Calculations on Zr6ZnO (space group P-1) with r²SCAN yield an O NQCC (absolute value) of 0.972 MHz and a max. NQR freq. (O) of 0.263 MHz.
Calculations on rhombohedral Ta3TiO6 (space group R-3, #148) with r²SCAN+U yield a Ta NQCC (absolute value) of 1152 MHz and a max. NQR freq. (Ta) of 223 MHz.
With r²SCAN, we obtain for tetragonal Bi2AuPt7Sb2 (space group I4/mmm, #139) a Sb NQCC (absolute value) of 278 MHz and a max. NQR freq. (Sb) of 83.5 MHz.
With r²SCAN, we obtain for La2Pd4Sn3Sb (space group P-4m2) a Sb NQCC (absolute value) of 219 MHz and a max. NQR freq. (Sb) of 65.6 MHz.
Calculations on tetragonal ScLaGe (space group P4/nmm, #129) with r²SCAN yield a Sc NQCC (absolute value) of 2.00 MHz, a max. NQR freq. (Sc) of 0.429 MHz, a Vzz(Ge) of 0.97 ×10²¹ V/m², an EFG asymmetry parameter η at the Ge site of 0.00, a Ge NQCC (absolute value) of 4.61 MHz and a max. NQR freq. (Ge) of 0.768 MHz.
Calculations on tetragonal ordered Cs0.8Rb0.2F (space group I4/m, #87) with r²SCAN yield a Rb NQCC (absolute value) of 8.03 MHz and a max. NQR freq. (Rb) of 4.02 MHz.
Calculations on trigonal UGaInCl6 (space group P-31c, #163) with r²SCAN+U yield a Ga NQCC (absolute value) of 3.13 MHz, a max. NQR freq. (Ga) of 1.56 MHz, a Vzz(Cl) of -4.05 ×10²¹ V/m², an EFG asymmetry parameter η at the Cl site of 0.71, a Cl NQCC (absolute value) of 8.01 MHz and a max. NQR freq. (Cl) of 4.33 MHz.
With r²SCAN+U, we obtain for tetragonal NiLaCaO4 (space group I4mm, #107) a La NQCC (absolute value) of 58.8 MHz, a max. NQR freq. (La) of 12.6 MHz, a Vzz(Ni) of 0.70 ×10²¹ V/m², an EFG asymmetry parameter η at the Ni site of 0.00, a Ni NQCC (absolute value) of 2.72 MHz and a max. NQR freq. (Ni) of 1.36 MHz.